LaNi2Ge [#63], +1.6% biaxial strain in the (001) plane by r2SCAN -> longest distance from Ge to its first shell of neighbours 2.493 Å, strain normal to the (001) plane -1.677 %
Ti3ZrBi2P2 [#187], P3m1 order with 23% unlike pairs by PET-OMat-S (machine-learned potential) -> bulk modulus 101 GPa
RhBiSe [#198], at 1.5 GPa by PBEsol -> volume 20.4 Å³ per atom
CaCoNi2Ga4 [R-3m], -0.75% biaxial strain in the (10-10) plane by MACE-MPA-0 (machine-learned potential) -> energy relative to the unstrained cell 0.735 meV/atom, mean in-plane stress, positive in tension -0.986 GPa
ZnY2Pd3 [P4/mmm], on the lattice of MgY2Pd3 by HSE06 (remark: doubtful: the k-mesh, or the interpolation on it, may be too coarse) -> density of states within about 0.2 eV of the Fermi level 0.490 states/eV per atom
TaTiSi [#189] by PBEsol -> energy of formation -0.67 eV per atom
Nb2VNi [#40], -0.8% uniaxial strain along [010] by PET-MAD-S 1.6 (machine-learned potential) -> energy relative to the unstrained cell 0.418 meV/atom, uniaxial stress, positive in tension -1.164 GPa
InCoF6 [R-3] by rMS-RPBEl -> net moment 0.50 μB per atom
K2InBiI6 [#146] by PBEsol -> mean electron mass 0.29 electron masses
Ga2Al4P5As [Cm], +2% biaxial strain in the (001) plane by PET-OMAD-S+D3(BJ) (machine-learned potential) -> volume 20.6 Å³ per atom
SiP2O6F2 [#147], +0.75% biaxial strain in the (0001) plane by rev-vdW-DF2 -> volume 11.6 Å³ per atom
RbCrF3 [#12] by PBEsol+DMFT -> largest lasting moment of a d shell in the paramagnet 3.933 μB, largest instantaneous moment of a d shell 3.958 μB
MnNi7 [#225] by HSEsol -> net moment 1.15 μB per atom
Ti5Pt4NiGe5 [#160] by PET-OMat-S (machine-learned potential) -> shear modulus (Hill average) 59.91 GPa, Young's modulus (Hill average) 158.7 GPa, elastic constant C11 239.2 GPa, elastic constant C12 112.9 GPa, elastic constant C13 98.54 GPa, elastic constant C33 259.0 GPa
PdHF6 [C2/m], -0.75% biaxial strain in the (001) plane by rev-vdW-DF2 -> volume 11.8 Å³ per atom
PbCdSSe [#10] by PBEsol -> energy of formation -0.46 eV per atom